First-principles data

Within RPBE on rescaled r2SCAN geometries, cleavage through a sheet of Al on Ru sites in the (0001) plane of Ru [P63/mmc] (5.26 Al per nm² or 1 per 3 primitive cells of the plane, neutral cell, cut between atomic planes 2.13 Å apart) (remark: not checked against measurements) is found to have a change in the rigid work of separation per Al atom (from the pure crystal's) of -0.99 eV, a peak traction (in rigid separation, estimated at r2SCAN's peak opening) of 31.0 GPa and a relative change in the peak traction (from the pure crystal's, estimated at r2SCAN's peak opening) of -11.3 %.